compound, space group, method, remark, hole mass (harmonic mean over directions) [m_e]
BaBeS2, P3m1, GGA-PBEsol, -, 0.745
BaCaHf2O6, I4mm, DFT-LDA, doubtful, 1.452
GaB3P4, P-43m, revPBE+D3(BJ), -, 0.239
AgTaO3, Pm-3m, r²SCAN, -, 1.605